Calculated properties

- cubic Rb2TiF6 in Fm-3m: r2SCAN elastic constant C11 29.2 GPa, elastic constant C12 14.5 GPa, elastic constant C44 8.5 GPa
- InRh4Ti3 in R-3m, rhombohedral: r2SCAN Ti 3d orbital occupancy per atom 2.7, occupied Ti 3d band center relative to the Fermi level -2.87 eV, Rh 4d orbital occupancy per atom 8.3, occupied Rh 4d band center relative to the Fermi level -3.31 eV, In 5s orbital occupancy per atom 1.2, occupied In 5s band center relative to the Fermi level -6.56 eV
- Ge3Li2Pr2 in Cmcm, orthorhombic: r2SCAN DOS at the Fermi level 0.16 per eV per atom
- eitelite C2MgNa2O6: r2SCAN magnitude of the O quadrupole coupling constant 7.85 MHz, highest O NQR frequency 2.08 MHz
- GdTe4Th in Imm2, orthorhombic: r2SCAN+rVV10 Gd 5d orbital occupancy per atom 2.0, Gd 4f orbital occupancy per atom 7.1, occupied Gd 4f band center relative to the Fermi level -6.01 eV, Th 6d orbital occupancy per atom 2.6, Th 5f orbital occupancy per atom 0.6, occupied Th 5f band center relative to the Fermi level -2.12 eV
- Se6UZr2 in P-31m, trigonal: HSE06 computed smallest direct gap 1.80 eV
- ordered RaZr0.5Ti0.5O3 in Fm-3m, cubic: r2SCAN with spin–orbit coupling r2SCAN+SOC band gap 2.68 eV
- Cr2IrNi in P4/mmm, tetragonal: r2SCAN with spin–orbit coupling magneto-crystalline anisotropy energy density K_MCA -6.58 MJ/m³, magnetocrystalline anisotropy energy -1.0 meV per magnetic atom
- Ir3Rh3Ta2 in Pmmm, orthorhombic: r2SCAN real part of the relative permittivity at 633 nm 23, ε2 at 633 nm 28
- Ba2Pd4SnZn3 in P-4m2, tetragonal: r2SCAN Ba 5p orbital occupancy per atom 6.0, occupied Ba 5p band center relative to the Fermi level -13.47 eV, Pd 4d orbital occupancy per atom 9.6, occupied Pd 4d band center relative to the Fermi level -2.95 eV, Zn 3d orbital occupancy per atom 10, occupied Zn 3d band center relative to the Fermi level -7.23 eV
- AuCoLa6Ru2 in R3, rhombohedral, 99Ru Mössbauer spectroscopy: r2SCAN mean isomer shift δ with respect to metallic ruthenium 0.18 mm/s
- CaZnMn(AsO4)2(OH)·H2O in P1: r2SCAN+U distance to the convex hull 0.0 meV atom⁻¹, ρ 4.20 g/cm³
- AuMg3Pd2Y3 in P-62m, hexagonal: r2SCAN interband imaginary permittivity ε″ at 3 eV 8.1, interband imaginary permittivity ε″ at 5 eV 4.7
- face-centered cubic Pr: r2SCAN modulus of elasticity in shear 14.7 GPa, tensile modulus 38.3 GPa, negative ratio of transverse to axial strain 0.30, ρ 6.38 g/cm³, modulus of hydrostatic compression 31.9 GPa, A^U 1.4; vs observed: density = 6.805 g/cm³ (β (fcc), X-ray diffraction); Pr (P63/mmc): Young's modulus = 38 GPa, bulk modulus = 30.6 GPa (measurement temperature between 1 and 300 K); Pr (α, P63/mmc): shear modulus = 13.5 GPa; Pr (α, dhcp, P63/mmc): Poisson's ratio = 0.281
- AsMn2O6 in P321, trigonal: r2SCAN+U total magnetic moment per atom 0.78 μB/atom
- 3C-CSi: HSE06 computed E_gap 2.23 eV; vs observed: band gap = 2.3 eV (β, sphalerite, 298 K)
- C6H7BrN2O3Pb in P21/c, monoclinic: r2SCAN+rVV10 effective mass of electrons 14.00 m_0
- YbTiF6 in P-1: r2SCAN+U total magnetic moment per atom 0.00 μB/atom
- IrRh2Y4 in R-3m, rhombohedral: r2SCAN CIE 1976 lightness 77, colour parameter a* 4, yellowness (b*) 12, CIE 1976 a,b chroma 12
- Sc4SiCBi in Cmcm: r2SCAN elastic constant C11 173 GPa, elastic constant C12 35.3 GPa, elastic constant C13 52.8 GPa, elastic constant C22 187 GPa, elastic constant C23 36.9 GPa, elastic constant C33 172 GPa
- GaMn2Ti in Fm-3m, cubic: r2SCAN nearest-neighbour Mn–Ga distance 2.64 Å, nearest-neighbour Mn–Ti distance 2.64 Å
- NiInGa2 in Cmcm: r2SCAN principal component of the electric field gradient at the nickel site -1.52 ×10²¹ V/m², Ni quadrupolar asymmetry parameter ηQ 0.51, magnitude of the Ni quadrupole coupling constant 5.94 MHz, highest Ni NQR frequency 3.09 MHz, principal component of the electric field gradient at the indium site -15.9 ×10²¹ V/m², In quadrupolar asymmetry parameter ηQ 0.92
- CoIrW2 in P4/mmm, tetragonal: r2SCAN elastic constant C11 409 GPa, elastic constant C12 253 GPa, elastic constant C13 209 GPa, elastic constant C33 517 GPa, elastic constant C44 202 GPa, elastic constant C66 247 GPa
- ordered K0.4Li0.6I in C2/m, monoclinic: r2SCAN+rVV10 K 3p orbital occupancy per atom 6.0, DOS-weighted average of E − E_VBM over occupied K 3p states -12.73 eV, I 5p orbital occupancy per atom 5.7, DOS-weighted average of E − E_VBM over occupied I 5p states -1.13 eV